Computed values

Calculations on Mg<sub>2</sub>PBr [P3m1, #156] with PBE yield a ΔH<sub>f</sub> of -0.98 eV/atom. With SevenNet-0+D3(BJ) (machine-learned potential), we obtain for ZnSnO2 [I4mm] a ΔH<sub>f</sub> of -1.29 eV/atom. With PBE, we obtain for BaSrNiSbO6 [F-43m] (remark: doubtful: it includes the strain energy of another functional's geometry) a ΔH<sub>f</sub> of -1.80 eV/atom. Calculations on AgTi<sub>3</sub> [Pm-3m, #221] with PBE yield a ΔH<sub>f</sub> of 0.09 eV/atom. With PBE, we obtain for TiSiSe4 [P2] a ΔH<sub>f</sub> of -0.47 eV/atom. Calculations on L12 MnNi3 [Pm-3m] with PBEsol yield a ΔH<sub>f</sub> of -0.09 eV/atom. Calculations on Cd<sub>3</sub>PBi [Cmme, #67] with PET-OMAD-S (machine-learned potential) yield a ΔH<sub>f</sub> of 0.14 eV/atom. Calculations on NaInCl4 [R-3m] with MS2 (remark: doubtful: it includes the strain energy of another functional's geometry) yield a ΔH<sub>f</sub> of -1.29 eV/atom. With r2SCAN, we obtain for ReMgSr<sub>2</sub>S<sub>6</sub> [Fm-3m, #225] a ΔH<sub>f</sub> of -1.20 eV/atom. Calculations on Zn<sub>2</sub>HgCd<sub>3</sub>Se<sub>6</sub> [Cm, #8] with LAK (remark: doubtful: it includes the strain energy of another functional's geometry) yield a ΔH<sub>f</sub> of -0.70 eV/atom. With SevenNet-l3i5 (machine-learned potential), we obtain for antiperovskite InLu<sub>3</sub>N a ΔH<sub>f</sub> of -1.04 eV/atom. Calculations on Ta<sub>2</sub>ZrC<sub>2</sub>Si [P-3m1, #164] with PBE (remark: doubtful: it includes the strain energy of another functional's geometry) yield a ΔH<sub>f</sub> of -0.60 eV/atom.